t-Te, (0001) face, t_film = 9.9 Å by DFT-PBE → distance between the top and bottom atomic planes of the slab 7.170 Å